First-principles data

[r2SCAN+U] strontium manganese oxide (Sr2Mn2O5) (space group Pbam), (010) surface, half a layer of O termination above O and Mn: E_surf = 1.19 J/m²
[r2SCAN with HSE06 band edges] zinc indium aluminum oxide (ZnInAlO4) (space group Cmcm), Mn(Zn) (remark: further charges may be stable): charge-state transition level (2+/+) referenced to the VBM = 0.50 eV, charge-state transition level (2+/+) under the CBM = 2.83 eV, charge-state transition level (+/0) referenced to the VBM = 1.50 eV, charge-state transition level (+/0) under the CBM = 1.83 eV
[r2SCAN with HSE06 band edges] triclinic Mg2V2O7, N(O), site 2i at 0.29 0.58 0.04, in the growth that favours it most (remark: further charges may be stable): defect formation energy at mid-gap = 3.97 eV
[r²SCAN] A-site-ordered perovskite CaCu3Mn4O12(100) surface, CaCu3O4 termination above 2 O, from the bulk band edges: CBM depth below vacuum = 4.00 eV
[r²SCAN] ordered Ta0.5Nb0.5C(10-11) surface (space group R-3m), C termination above Ta: E_vac − EF = 5.01 eV
[r2SCAN+rVV10 with HSE06 band edges] rubidium protactinium sulfide (RbPaS3) (space group Pm-3m), Va(S) (remark: further charges may be stable): free-to-bound emission linewidth at 300 K (hole capture in charge state +1) = 0.31 eV
[r2SCAN with HSE06 band edges] Ag10Si4O13 (space group P-1), Sr(Ag), site 2i at 0.21 0.17 0.56, in equilibrium with the phases into which the crystal would decompose: defect formation energy at mid-gap = 0.39 eV
[HSE] ordered In0.25Al0.75P (space group P-43m), Al(i) (remark: further charges may be stable): charge-state transition level (3+/2+) referenced to the VBM = 1.24 eV, charge-state transition level (3+/2+) under the CBM = 1.16 eV, charge-state transition level (2+/+) referenced to the VBM = 1.72 eV, charge-state transition level (2+/+) under the CBM = 0.69 eV, charge-state transition level (+/0) referenced to the VBM = 2.33 eV, charge-state transition level (+/0) under the CBM = 0.08 eV
[r²SCAN] strontium magnesium oxide (SrMg2O3) (space group Immm), (010) surface, SrMg2O3 termination above SrMg2O3: outward displacement of the outermost Mg atoms relative to the slab centre = -0.03 Å, outward displacement of the outermost Sr atoms relative to the slab centre = -0.11 Å
[r²SCAN] Pr5Ni6In11 (space group Cmmm), (110) surface, ending in half a plane of In over Pr and Ni: E_surf = 1.21 J/m²
[r2SCAN+rVV10] NpHAt2 (space group R3m): single-layer strain on separation from the parent crystal = 0.0 %, layer-to-layer distance in the crystal = 8.01 Å, shortest interlayer contact distance d_min = 4.23 Å
[r²SCAN] ScRhAs (space group P-62m), (0001) surface, ending in Sc3As over Rh3As2 and, on the other side, ending in Rh3As2 over Sc3As: mean surface energy γ = 1.82 J/m², mean tensile surface stress τ (in-plane average) = 1.7 N/m